Calculations on the band of the antisymmetric Si-F stretch of F bonded to Si (one mode per cell) on amorphous SiO2 with 4.1 F per nm² (1.5 nm² cell) with PBEsol (remark: not checked against measurements; one small patch, and a learned potential made the glass) yield an infrared intensity (per cell, field normal to the surface) of 64 km/mol.
With r2SCAN+rVV10, we obtain for the band of the symmetric B-H stretch of BH2 bonded to Ge (one mode per cell) at the reacting site after the step BH3(g) → BH2* + H* (at neighbouring atoms of two dimers in one row (bare Si and bare Ge)) on clean (2 × 1) Si(001) surface (cell covering 2.4 square nanometres) (remark: not checked against measurements; this method's intensities are noisy on Si and Ge, and weak ones by twofold or more; the product may have lower forms) an infrared intensity (per cell, field normal to the surface) of 20 km/mol.
Calculations on the band of the bend of OH bonded to Si (mixed with the bend of NH bonded to two Si; motion of the slab's own bonds; 9 modes per cell) on β-Si3N4(0001) with 6.0 OH/nm² and 6.0 NH/nm² (cell covering 1.5 square nanometres) with r2SCAN+rVV10 (remark: not checked against measurements) yield an infrared intensity (per cell, field normal to the surface) of 250 km/mol.
With PBEsol, we obtain for the band of the Al-O stretch of OH bonded to two Al (mixed with the motion of the slab's own bonds; one mode per cell) at the reacting site after the step O-HfCl3* + H2O → O-HfCl2(OH)* + HCl (earlier: HfCl4 binds at O-H and loses Cl as HCl) on hydroxylated α-Al2O3(0001) (15.3 bridging OH/nm²) (cell covering 1.4 square nanometres) (remark: not checked against measurements; the product may have lower forms; less sure, as it couples to atoms that were held) an infrared intensity (per cell, field normal to the surface) of 0.9 km/mol.
Calculations on the band of the skeletal bend at N bonded to two C and two Hf (mixed with the antisymmetric Hf-N stretch of N bonded to two C and two Hf; skeletal bend at Hf bonded to N and six O; the lower in wavenumber of 2 such; one mode per cell) at the reacting site after the step SiMe3(NMe2) → SiMe3* + NMe2* on bare monoclinic HfO2(-111) (1.3 nm² cell) with rev-vdW-DF2 (remark: not checked against measurements; the product may have lower forms; less sure, as it couples to atoms that were held) yield an infrared intensity (per cell, field normal to the surface) of 5.4 km/mol.